First-principles data

compound, system, theory, distance between Si and its nearest neighbor S in the +2 charge state [Å], magnitude of the Si displacement from its lattice site for defect charge +2 [Å], distance between Si and its nearest neighbor S in the 0 charge state [Å], magnitude of the Si displacement from its lattice site for defect charge 0 [Å]
sphalerite (ZnS), silicon replacing zinc (Si_Zn), r2SCAN, 2.16, 0.00, 2.29, 1.38